r²SCAN gives MoAs [#187] a volume per atom of 16 A^3/atom.
r²SCAN gives the point defect Ga_{Ge} in Hf₃Ge [#1] (1 out of 8) a near-Fermi-level density of states (DOS, window half-width ≈ 0.4 eV) of 0.820 states/eV per atom.
PET-OMat-S (machine-learned potential) predicts that In₃Al₂GaN₅As [#8] has a formation energy of -0.2 eV/atom.
HISS gives YFe₄As₂ [#136] a near-Fermi-level density of states (DOS, window half-width ≈ 0.4 eV) of 0.213 states/eV per atom, a DOS spin polarization near E_F of -51.57 % and a maximum spin magnetic moment on a single atom of 2.921 Bohr magnetons.
PET-OMat-S (machine-learned potential) gives NbW2AlN4 [P3m1] (remark: doubtful: the cell is unstable against strain in DFT) a K_0 of 237 GPa.
PET-MAD-S 1.6 (machine-learned potential) gives a (010) slab of SrSn₅ [#71] (thickness t = 6.9 Å) a surface energy per unit area of 0.6 J/m².
vdW-DF-cx gives ordered Zr₀.₅Ti₁.₅Mn [#123] a near-Fermi-level density of states (DOS, window half-width ≈ 0.4 eV) of 1.191 states/eV per atom.
r²SCAN gives the neutral point defect Mg_{Rh} in MgRhIn₂ [#63] (24-atom supercell) a near-Fermi-level density of states (DOS, window half-width ≈ 0.4 eV) of 0.376 states/eV per atom.
HSE06 gives a neutral Cu-on-Rh antisite (next to 6 Al and 2 Cu) in Rh6CuAl5 [C2/m] (36-atom cell, from the pure elements) (remark: doubtful: it includes the strain energy of another functional's geometry) a defect formation energy of 1.6 eV.
HSE06+D3(BJ) predicts that the point defect As_{S} (site 1 of 2) in 3R-MoS₂ (3.12% As-doped) has a calculated largest eigenvalue gap in the neighborhood of the Fermi level of 1.029 eV and a calculated gap between the highest occupied and lowest unoccupied levels of 0.000 eV.
HSE06 gives Ga₆N₂PAs₃ [#1] a near-Fermi-level density of states (DOS, window half-width ≈ 0.4 eV) of 0.030 states/eV per atom.
PBEsol predicts that a (001) slab of ordered Mg₀.₅Hg₀.₅O [#15] (thickness t = 8.0 Å) has a VBM depth below vacuum of 5.8 eV.